Computed values

At the r2SCAN+rVV10 level, bare Ge(111)-(2×2) with adatoms and rest atoms, with adsorbed SiH₄ (coverage 0.60 per nm², intact) shows a minimum non-bonding separation of adsorbate H from surface Ge of 3.02 Å and a largest Δr(Si–H) upon adsorption of 0.005 Å.